Simulation summary

PET-MAD-S 1.6 (machine-learned potential) predicts that a Zn atom occupying a Ga lattice site in As1 B1 Ga1 P1 (space group No. 160) (biaxially strained by -1.2% in the ordered crystal's own (0001) plane, 1 out of 7) has a substitutional energy of 0.59 eV.
r2SCAN+D3(BJ)-ATM predicts that an In atom occupying a Sn lattice site in Cu2 Hg1 S1 Se3 Sn1 (space group No. 8) (substituted fraction x = 1/4) has a substitutional energy of -0.47 eV.